formula & symmetry & system & method & remark & result & lab value \\
\hline
Co5Pt4Ni & Pmmm, No. 47 & - & PBEsol & doubtful & magnetocrystalline anisotropy (positive for an easy axis) 0.069 meV/atom & - \\
BaMnSb & P4/nmm, No. 129 & - & PBEsol & not the ground state; doubtful & magnetocrystalline anisotropy (positive for an easy axis) 0.103 meV/atom & - \\
Co2PtPd & Pmmm & - & PBEsol & doubtful & magnetocrystalline anisotropy (positive for an easy axis) 0.428 meV/atom; magnetocrystalline anisotropy per volume (positive for an easy axis) 5.360 MJ/m³ & - \\
MnPd2PtNi4 & P4/mmm, No. 123 & - & PBEsol & doubtful & magnetocrystalline anisotropy (positive for an easy axis) -0.162 meV/atom; magnetocrystalline anisotropy per volume (positive for an easy axis) -2.090 MJ/m³ & - \\
Co3Cu5 & P4/mmm, No. 123 & - & PBEsol & doubtful & magnetocrystalline anisotropy (positive for an easy axis) 0.093 meV/atom; magnetocrystalline anisotropy per volume (positive for an easy axis) 1.355 MJ/m³ & - \\
CoPd3 & R-3m & - & LDA & doubtful & magnetocrystalline anisotropy (positive for an easy axis) 0.189 meV/atom; magnetocrystalline anisotropy per volume (positive for an easy axis) 2.272 MJ/m³ & Co0.25Pd0.75 (alloy, Fm-3m): magnetic anisotropy constant = 0.07 MJ/m³ (perpendicular film anisotropy Ku = MsHk/2, 50 nm sputtered film on MgO seed, nominal composition, approximate) \\
Mn2Au3 & I4/mmm & +3% biaxial strain in the (001) plane & PBEsol & doubtful & magnetocrystalline anisotropy (positive for an easy axis) 0.001 meV/atom; magnetocrystalline anisotropy per volume (positive for an easy axis) 0.014 MJ/m³ & - \\
Ta2VFe3 & R-3m, No. 166 & - & PBEsol & doubtful & magnetocrystalline anisotropy (positive for an easy axis) 0.195 meV/atom; magnetocrystalline anisotropy per volume (positive for an easy axis) 2.424 MJ/m³ & - \\
CoPt2Cu & P4/mmm, No. 123 & - & WC & doubtful & magnetocrystalline anisotropy (positive for an easy axis) 0.072 meV/atom; magnetocrystalline anisotropy per volume (positive for an easy axis) 0.865 MJ/m³ & - \\
MoNi3Co2 & P-6m2, No. 187 & - & LDA & doubtful & magnetocrystalline anisotropy (positive for an easy axis) 0.070 meV/atom; magnetocrystalline anisotropy per volume (positive for an easy axis) 0.981 MJ/m³ & - \\
Hf2MnCo3 & R-3m, No. 166 & -1.5% (0001) biaxial strain & PBEsol & doubtful & magnetocrystalline anisotropy (positive for an easy axis) -0.233 meV/atom; magnetocrystalline anisotropy per volume (positive for an easy axis) -2.889 MJ/m³ & - \\
CrCu5 & Cmmm, No. 65 & at the lattice parameters of CrNi5 & PBEsol & doubtful & magnetocrystalline anisotropy (positive for an easy axis) -0.013 meV/atom; magnetocrystalline anisotropy per volume (positive for an easy axis) -0.200 MJ/m³ & - \\
HfCoPdIn & P4/nmm, No. 129 & - & LDA & - & magnetocrystalline anisotropy (positive for an easy axis) 0.037 meV/atom; magnetocrystalline anisotropy per volume (positive for an easy axis) 0.371 MJ/m³; orbital moment of the most magnetic element 0.068 μB & - \\
NbRuCoAl & Pmmm, No. 47 & - & PBEsol & - & magnetocrystalline anisotropy (positive for an easy axis) 0.018 meV/atom; magnetocrystalline anisotropy per volume (positive for an easy axis) 0.217 MJ/m³; orbital moment of the most magnetic element 0.028 μB; Poisson's ratio (Hill average) 0.328; longitudinal speed of sound in a polycrystal 6.242 km/s; transverse speed of sound in a polycrystal 3.161 km/s & - \\
FePt5 & P4/mmm, No. 123 & - & BEEF-vdW & doubtful & magnetocrystalline anisotropy (positive for an easy axis) 0.366 meV/atom; magnetocrystalline anisotropy per volume (positive for an easy axis) 3.812 MJ/m³ & - \\
Fe4PtPdNi2 & Cmmm, No. 65 & - & LDA & doubtful & magnetocrystalline anisotropy (positive for an easy axis) -0.063 meV/atom; magnetocrystalline anisotropy per volume (positive for an easy axis) -0.860 MJ/m³ & - \\